K2HgCl4 in C2/m, (001) facet, 20.6 Å film by r2SCAN meta-GGA → calculated smallest direct gap 3.242 eV
CdAt2 in R-3m, freestanding sheet, 3 layers by HSE06+D3 → calculated smallest direct gap 2.448 eV, hole mass (harmonic mean over directions) 0.585 m_e
stannite Cu2HgGeTe4 in I-42m, (100) facet, 12.3 Å film by HSEsol+SOC → calculated smallest direct gap 0.645 eV
CsKAgSb in Ama2, (110) facet, 5.1 Å film by HISS → calculated smallest direct gap 0.674 eV